[r2SCAN on HSE06 geometries] silicon, complex of aluminum on a lattice site and interstitial chromium, charge +1, spin 2, about Cs symmetry, nucleus: Si with 4 Si at 2.33 to 2.41 Å and 1 Cr at 2.55 Å, 2.55 Å from the atom with the most spin: local spin population from Voronoi analysis = 0.062 electrons